At the DFT-PBEsol level, In3GaP4 (space group P-43m) shows a theoretical density of 4.658 g/cc and an average distance from each atom to its closest neighbor of 2.443 Å. At the DFT-PBE level, SnGeSe4 (space group Cmmm) shows a theoretical density of 5.271 g/cc, an average distance from each atom to its closest neighbor of 2.629 Å, a unit-cell edge length a of 8.994 Å, a unit cell dimension b of 9.046 Å, a length of lattice vector c of 3.929 Å and a mean Se-site bond distance (CN = 3) of 2.674 Å. According to DFT-PBE, L12 PdCu3 (space group Pm-3m) has a theoretical density of 9.619 g/cc, an average distance from each atom to its closest neighbor of 2.627 Å, a unit-cell edge length a of 3.715 Å and a mean Pd-site bond distance (CN = 12) of 2.627 Å. As measured, it has a = 3.722 Å (L1_2). At the DFT (LDA) level, NaICl2 (space group R-3m) shows a theoretical density of 3.360 g/cc, an average distance from each atom to its closest neighbor of 2.680 Å, a unit-cell edge length a of 5.347 Å, a length of lattice vector c of 13.22 Å and a mean Na-site bond distance (CN = 8) of 3.277 Å. According to DFT-PBE, HfNiGe2Si2 (space group F222) has a theoretical density of 7.702 g/cc, an average distance from each atom to its closest neighbor of 2.687 Å, a unit-cell edge length a of 5.038 Å, a unit cell dimension b of 8.175 Å, a length of lattice vector c of 9.185 Å and a mean Hf-site bond distance (CN = 10) of 2.771 Å. According to DFT-PBE, TiC (space group P63mc) has a theoretical density of 4.175 g/cc, an average distance from each atom to its closest neighbor of 2.045 Å, a unit-cell edge length a of 3.562 Å, a length of lattice vector c of 8.671 Å and a mean Ti-site bond distance (CN = 4) of 2.078 Å. In experiments on TiC (cubic, Fm-3m), the density is 4.938 g/cm³. At the PBE+D3(BJ) level, PbMgSSe (space group P-6m2) shows a theoretical density of 4.475 g/cc, an average distance from each atom to its closest neighbor of 2.573 Å, a unit-cell edge length a of 4.697 Å, a length of lattice vector c of 13.30 Å and a mean Mg-site bond distance (CN = 4) of 2.656 Å. At the DFT-r2SCAN level, ordered Ta0.25Nb0.75S2 (space group P2/m) shows a theoretical density of 4.990 g/cc, an average distance from each atom to its closest neighbor of 2.431 Å, a unit-cell edge length a of 6.224 Å, a unit cell dimension b of 3.362 Å, a length of lattice vector c of 11.39 Å and a lattice angle β of the conventional cell of 90.13 deg.